First-principles data

| Crystal | Space group | System | Functional | Remark | Result |
|---|---|---|---|---|---|
| amorphous HfO2 film surface with an areal OH density of 6.7/nm² | - | dichlorobis(cyclopentadienyl)hafnium adsorbed on a full inhibitor layer of acetylacetone (enol) (bound by Hacac + OH* → C5H7O2* + H2O; 3.3 per nm²), A = 1.19 nm² per cell | optB88-vdW//r2SCAN+rVV10 | not checked against measurements; one patch of a glass that a learned potential made | molecular adsorption energy (negative if bound) -0.94 eV |
| aqueous Si-N scission with OH⁻ as the etching species (Si(NH2)3-NHSi(CH3)3 cluster for SiCN) | - | microsolvated by 3 extra waters, 1 mol/L etchant, associative route | LC-ωPBE-D3(BJ)/SMD//B3LYP-D4 | this method missed its lab check | Gibbs energy of the reactant complex relative to the separated reactants (25 °C) 29.8 kJ/mol; Gibbs energy of the first transition state relative to the separated reactants (Si-O forms, 25 °C) 77.8 kJ/mol; Gibbs energy of the first intermediate relative to the separated reactants (adduct, 25 °C) 51.1 kJ/mol; Gibbs energy of the second transition state relative to the separated reactants (H transfer, 25 °C) 68.5 kJ/mol; Gibbs energy of the second intermediate relative to the separated reactants (adduct, 25 °C) 51.1 kJ/mol; Gibbs energy of the product complex relative to the separated reactants (25 °C) -7.2 kJ/mol |
| aqueous etch step in which H2O, aided by the H2PO4⁻ ion, breaks the Si-O bond of the SiO2 model cluster Si(OH)2F-OSiH3 | - | microsolvated by 3 extra waters, 1 mol/L etchant, associative route | r2SCAN-D4/SMD//B3LYP-D4 | this method missed its lab check | Gibbs energy barrier at 25 °C (largest rise from the reactants or any minimum reached first) 53.8 kJ/mol; log10 of the Eyring rate per bond in s⁻¹ (25 °C, 1 mol/L of etchant) 3.4 |
| gas-phase dissociative electron attachment e⁻ + InH2(OEt) → InH(OEt)⁻ + H | - | - | B2GP-PLYP-D3(BJ)//ωB97X-D3(BJ) | not checked against measurements | thermochemical threshold energy at 0 K 1.02 eV |
| thermal ALD Al3Ta film deposited on the Al-terminated Al3Ta(110) substrate by dosing TaI5 before Al(CH3CH(CH2)CH3)3 in each cycle | - | doses: 10 Pa for 2 s then 100 Pa for 10 s, with 5 s purges | a mean-field microkinetic model on r2SCAN+rVV10//rev-vdW-DF2 (worse than guessing on published processes) | this model missed its lab check; growth from the precursor alone may be false; saturation is unsure, as dense layers rebuild the surface; no growth of Al3Ta, with solid Al4C3 favoured; that may be false, as this functional puts deposition too far uphill; the co-reactant alone keeps depositing its own metal | net Al growth per cycle (100 °C) 0.00 atoms/nm²; net Ta growth per cycle (100 °C) 0.00 atoms/nm² |
| clean (111) surface of copper | - | etch step CHF3(g) → CHF2 (on 1 Cu) + F (on 3 Cu) (CHF3 breaking its C-F bond), surface area of 0.88 nm² per cell | transition-state theory on r2SCAN+rVV10 | not checked against measurements | log10 of the rate of crossing the barrier in s⁻¹ (from the gas at 1 Torr, per free site, 25 °C) -20.9; log10 of the rate of crossing the barrier in s⁻¹ (from the gas at 1 Torr, per free site, 250 °C) -10.3; log10 of the rate of crossing the barrier in s⁻¹ (from the gas at 1 Torr, per free site, 600 °C) -4.3; log10 of the rate constant of crossing the barrier in s⁻¹ (from the adsorbed state, 25 °C) -14.2; log10 of the rate constant of crossing the barrier in s⁻¹ (from the adsorbed state, 250 °C) -2.4 |
| gas-phase dissociation AlH2(NEt2) → AlH(NEt2) + H | - | - | CCSD(T)//ωB97X-D3(BJ) | not checked against measurements | bond dissociation energy at 0 K 3.66 eV |
| gas-phase negative ion formation via e⁻ + AlH3(CO) → AlH2(CO)⁻ + H | - | - | B2GP-PLYP-D3(BJ)//ωB97X-D3(BJ) | not checked against measurements | thermochemical threshold energy at 0 K 2.20 eV |
| fluorinated monoclinic HfO2(-111), with 18.3 F per nm² | - | reaction Hf* + 4 F* + 4 CH3OH(g) → Hf vacancy + Hf(OCH3)4(g) + 4 HF(g) at a top Hf atom (originally bonded to already come out onto the surface, 6.3 Å from its site, and has 6 F), in a rebuilt form of the surface, 1.31 nm² cell | RPBE//r2SCAN+rVV10 | r2SCAN+rVV10 missed its lab check on which materials etch; the surface has many rebuilt forms, and lower ones may exist; the surface is metastable, as it has a lower form | overall reaction energy per atom removed 3.14 eV |
| AlH(CH3) adsorbed on Al-terminated θ-CuAl2(001) precovered with 21.9 Cu per nm² | - | 1.46 nm² cell | r2SCAN+rVV10//rev-vdW-DF2 | the same calculation in rev-vdW-DF2 missed its lab check on clean surfaces; the surface itself rearranges; a bond is so stretched that an adsorbate may be little more than its pieces; the layer rearranges into a lower form than its reference; an adsorbed state may be short-lived; the layer has a lower arrangement that the search missed; the layer is metastable | formation energy (against Al(s) and CH4(g)) -1.22 eV; change in adsorption energy from the clean surface (positive if weaker) -1.26 eV |
| clean molybdenum (110) surface | - | MoOCl4 adsorbed on a full inhibitor layer of acetic acid (bound by AcOH → C2H3O* + O* + ½ H2; 3.9 per nm²), lateral cell area 1.54 nm², under 10 Pa of gas | transition-state theory on optB88-vdW//r2SCAN+rVV10 | not checked against measurements; with estimated vibrations | log10 of the equilibrium fractional coverage by the intact molecule, ignoring reactions (400 °C) -0.9 |
| one W atom on free-standing monolayer 1T-PtSe2 with two Se vacancies, one in each face and as close as they can be | - | - | rev-vdW-DF2 on r2SCAN+rVV10 geometries | the same calculation in r2SCAN+rVV10 missed its lab check; a lower state that displaces an atom of the sheet isn't counted | binding energy (at its deepest site, against the free atom, positive if bound) 6.52 eV |
| substitutional P on the Si site 0.6 Å below the Ni-terminated δ-Ni2Si(100) surface | - | indexed with b < a < c | RPBE on rescaled rev-vdW-DF2 geometries | the same calculation in rev-vdW-DF2 missed its lab check on pure metals | segregation energy (from the like site 3.5 Å deep, negative if this site is favored) -0.79 eV |
| (2×1) phase of H-covered Si(001) | - | reaction SiCl2(g) + H* → SiHCl2* (insertion in a surface bond) at a surface Ge atom next to Si, A = 2.36 nm² per surface cell | rev-vdW-DF2//r2SCAN+rVV10 | not checked against measurements | activation barrier (from the adsorbed state) 0.69 eV; transition-state energy (relative to the separated reactants) 0.10 eV; reverse barrier 1.97 eV; overall barrier (largest rise from any state to a later one) 0.69 eV |
| zinc-blende AlAs | F-43m | Co on Al's site | HSE06 | may be too deep; less sure for a partly filled d or f shell; this method missed its lab check | transition level above valence band (0/-1) 0.37 eV; transition level below conduction band (0/-1) 1.72 eV |
| Al1 N1 | - | point defect C_Al, 1E20 defects/cm3 of charge -1, C relaxes away from the ideal site, no phonon scattering by carriers, direction-averaged | PBEsol (partly with r2SCAN force constants) + T-matrix and Boltzmann transport | the same calculation in r2SCAN missed its lab check on dopants that give free carriers; the defect's scattering is probably a little low | lattice thermal conductivity at 300 K (with only the defect's force-constant change) 160 W/(m K) |
| amorphous SiO2 with 4.1 Si-CH3 per nm² | - | etch step (*O)3Si(CH3) + H2O(g) → (*O)3Si(OH) + CH4(g) (H2O replacing CH3), at the Si that starts bonded to O at 1.62, O at 1.64, O at 1.67 and C at 1.85 Å, whose 1.85 Å bond breaks, 1.45 nm² cell | RPBE//r2SCAN+rVV10 | not checked against measurements; may include the release of crowding strain; one patch of a glass that a learned potential made; one site of one small amorphous model | reaction energy (from the separated reactants to the separated products) -1.17 eV; reaction energy (from the separated reactants to the adsorbed products, before desorption) -1.11 eV; desorption energy of the gaseous product -0.07 eV |
| Sr-site-substituted SrTiO3 in the perovskite structure (4 Ba per 8 f.u.) | - | one quasi-random cell, (001) film at -1% biaxial strain, space group P42mc, pseudocubic axes a ≤ b | LDA | not checked against measurements; for one orientation of the dopants; the cell is polar, so this may be a frozen ferroelectric's response; omits the quantum motion that keeps real SrTiO3 non-polar; includes local shifts around the defects | ionic polarization from formal charges 16.7 μC/cm² |
| neutral Sc atom interacting with a neutral Br atom in vacuum | - | spin-polarized (unrestricted), lowest state found | scalar-relativistic CCSD(T) | less sure, as one determinant describes the pair poorly; unlike r2SCAN's | net number of unpaired spins (1.1 Å apart) 2 |
| a-InGaZnO4 at a low density of 5.53 g/cm³ | - | O atom (bonded to 1 In, 1 Ga and 1 Zn; 3.26 Å from the defect) at an O vacancy (charge +2; the missing O was bonded to 2 In and 2 Ga; nearest metals In at 2.3 Å, Ga at 2.5 Å, In at 2.6 Å, Ga at 3.0 Å and Ga at 3.3 Å) | HSE06 on r2SCAN geometries | such values missed their lab check; a learned potential made the glass | quadrupole coupling C_Q of ¹⁷O 5.62 MHz |
| 4H-SiC | - | point defect Al_Si, 4H polytype, charge 0, spin 1/2, on the hexagonal site of Si, about C1 symmetry, nucleus: C with 4 Si at 1.89 to 1.90 Å, 6.07 Å from the atom with the most spin | r2SCAN on HSE06 geometries | the cell is far too small for this state; sensitive to the k-mesh | net spin on the atom (in its Voronoi cell) 0.039 electrons |
| bare monoclinic ZrO2(-111) | - | ordered monolayer of the sulfonic acid C18H38O3S (R-SO3H → RSO3* + H*, R = octadecyl, H* on a surface anion), 4.51 molecules per nm², 2 per cell | BEEF-vdW on rev-vdW-DF2 geometries | this kind of calculation missed its lab check; such changes were mostly too negative | change in work function on coating (the step in the vacuum level, with no band bending) -0.27 eV |
| F_O defect in a TiN(111)/orthorhombic Hf0.5Zr0.5O2/TiN(111) capacitor | - | site coordinated to 2 Hf and 3 Ti, 1.4 Å from the electrode's surface plane at interface 2, 6.3×10¹³ cm⁻² | r2SCAN | one site in one model; the defect moves or rebonds away from this site | number of Bader electrons that the electrode gains from the defect 0.32; length of the F atom's shortest bond, to Ti 2.16 Å; Bader charge of the F atom -0.86 e |
| regular O atom near the a-HfO2/a-In3GaZn2O8 interface | - | 1.7 Å into the amorphous In3GaZn2O8 from interface 1, total charge +1, reaction: O-H → H on another O, sought towards the channel's middle | HSE06 + transition-state theory with a kT/h prefactor | one path at one site in one model; not checked against measurements | log10 of the zero-point-corrected forward rate per second (at 125 °C) 4.5; log10 of the zero-point-corrected forward rate per second (at 400 °C) 8.2 |
| otherwise H-covered Ge(001)-2×1, with its top layer of Si | - | band of the Si-H stretch of SiH bonded to two Ge (one mode per cell) at the reacting site after the step Cl* + H* → HCl(g) (with both atoms from the first of two neighbouring top atoms that aren't dimerised (SiH-Cl and SiH-H); each site atom also has an outer H), in-plane cell area of 2.6 nm² | PBEsol | the product may have lower forms | harmonic wavenumber 2094 cm-1 |
| neutral Zn atom interacting with a neutral Hf atom in vacuum | - | lowest-energy state found, with respect to the isolated atoms | scalar-relativistic LDA | not checked against measurements | interaction energy (0.8 Å apart) 420.9 eV; interaction energy (0.9 Å apart) 250.2 eV |
| vacancy-compensated Sr-doped Pca2₁ ZrO2 (Sr on 6.25% of cation sites, vacancies on 3.12% of O sites) with the dopants filling adjacent cation planes normal to b in turn | - | uniform P → −P switching, O through the cation planes via Pbcm, unstressed Zr30Sr2O62 cell | HSE06 on r2SCAN+rVV10 geometries | - | computed band gap (at the transition state) 4.27 eV |
| reaction Al(SH)2(g) → Al(SH)(g) + SH(g) | - | - | CCSD(T)//ωB97X-D3(BJ) | not checked against measurements | bond dissociation energy at 0 K 2.24 eV |
| neutral Si–N bond hydrolysis in Si(OH)3–NHSi(CH3)3 (SiCN cluster model) in water | - | microsolvated by 3 additional waters, in pure water, associative channel | PBE0-D3(BJ)/SMD//B3LYP-D4 | this method missed its lab check; ωB97M-V's Si-N barriers are far below those from measured etch rates | Gibbs energy barrier at 25 °C (largest rise from the reactants or any minimum reached first) 77.2 kJ/mol; log10 of the Eyring rate per bond in s⁻¹ (25 °C, in pure water) -0.7 |
| sinoite (Si2N2O) | - | H_i–B_Si pair, charge +1, spin 1/2, about C1 symmetry, nucleus: N with 1 B at 1.52 Å and 2 Si at 1.73 to 1.74 Å, 2.57 Å from the atom with the most spin | r2SCAN on HSE06 geometries | - | quadrupole coupling eQVzz/h of ¹⁴N -1.67 MHz; net spin on the atom (in its Voronoi cell) 0.110 electrons |
| the reactant complex of the gas-phase reaction Hf(CH3O)(MeCp)2(CH3) + B(OH)(OSiH3)2 → Hf(OB(OSiH3)2)(CH3O)(MeCp)(CH3) + MeCpH | - | singlet; second reactant: a molecular model of boron's hydroxyl; surface modeled: silica; MeCpH: 1-methylcyclopentadiene | PBE0-D3(BJ)//ωB97X-D3(BJ) | not checked against measurements | enthalpy at 298 K relative to the separated reactants -59.6 kJ/mol |
| clean TiN(100) | - | surface Ti atom (bonded to 5 N, and to N of the adsorbate; 0.1 Å below the adsorbate-free surface's top heavy atom) beside intact adsorbed N2, adsorption density 0.86 nm⁻² | r2SCAN ΔSCF on r2SCAN+rVV10 geometries | its lab check passed, but had no case like this; its calibration, in a metal, may not carry over | core-level Ti 2p3/2 binding energy (from the Fermi level, calibrated to one measured line) 454.67 eV |